Simulation summary

[HSE06] α-Al2O3 (No. 167), Co interstitial (Co_i), charge +2, spin 3/2, about Ci symmetry, nucleus: Al with 6 O at 1.83 to 2.01 Å, 3.69 Å from the atom with the most spin, mean of 2 alike (remark: the isotropic part lacks core polarization): isotropic ²⁷Al hyperfine coupling a = 1.20 MHz, axial ²⁷Al hyperfine coupling b (A∥ = a + 2b) = 0.47 MHz
[PBEsol on HSE06 geometries] AlN, Al-site Co (Co_Al), charge -2, spin 1, about C1 symmetry, nucleus: Al with 4 N at 1.81 to 1.92 Å, 3.02 Å from the atom with the most spin (remark: the isotropic part lacks core polarization): isotropic ²⁷Al hyperfine coupling a = 4.68 MHz, axial ²⁷Al hyperfine coupling b (A∥ = a + 2b) = 0.65 MHz